Simulation summary

Ga4In2As5Sb in Pm, neutral antisite As on the Ga sublattice (site 2 of 4), 24-atom cell, from the pure elements
functional: HSE06 hybrid DFT
remark: doubtful: it includes the strain energy of another functional's geometry
formation energy: 2.2 eV

TiNbZn2 in P4/mmm, neutral C interstitial, 32-atom cell, from the pure elements
functional: HSE06 hybrid DFT
remark: doubtful: it includes the strain energy of another functional's geometry
formation energy: -0.3 eV

Ga5N2P2Sb in Cm, neutral P vacancy (site 2 of 2), 30-atom cell, from the pure elements
functional: GGA-PBEsol
formation energy: 2.2 eV

HfZr3N2 in Cmmm, neutral N vacancy (site 3 of 3), 24-atom cell, from the pure elements
functional: BEEF-vdW
remark: doubtful: it includes the strain energy of another functional's geometry
formation energy: 3.9 eV

RhIr in Pmmn, neutral Rh monovacancy, 32-atom cell, Ir-rich
functional: MACE-MPA-0 (machine-learned potential)
formation energy: 1.9 eV

SrBi2Al2O7 in R32, neutral O vacancy (2-fold site), 48-atom cell, from the pure elements
functional: r2SCAN meta-GGA
formation energy: 6.1 eV

LaFeCoB2 in I-4m2, neutral La-on-Fe antisite, 25-atom cell, from the pure elements
functional: r2SCAN meta-GGA
formation energy: 5.3 eV

GaNiLa in P6_3/mmc, neutral Ni monovacancy, 24-atom cell, from the pure elements
functional: r2SCAN+rVV10
formation energy: 1.1 eV

Ga3RuSc3Ge2 in P31m, neutral Sc self-interstitial, 54-atom cell, from the pure elements
functional: r2SCAN meta-GGA
formation energy: 2.8 eV

Cu2AgMg in I-4m2, neutral Cu monovacancy (site 2 of 2), 32-atom cell, from the pure elements
functional: HSE06 hybrid DFT
remark: doubtful: it includes the strain energy of another functional's geometry
formation energy: 0.7 eV

La5Ge2Te in Fmmm, neutral Ge monovacancy, 32-atom cell, from the pure elements
functional: PET-OMat-S (machine-learned potential)
formation energy: 2.4 eV

ScAuIn in P-62m, neutral Sc vacancy, 27-atom cell, from the pure elements
functional: r2SCAN meta-GGA
formation energy: 2.4 eV